crystal	method	distance to the nearest Au atom (at its lowest site) [Å]	height above the clean surface's outermost atom (at its lowest site) [Å]	Bader charge (at its lowest site) [e]	magnitude of its Hirshfeld spin moment (at its lowest site) [μB]	energy in the hcp hollow less that in the fcc hollow [eV]
single Cu atom adsorbed on Au(111)	r2SCAN+rVV10	2.49	1.77	0.31	0.00	0.029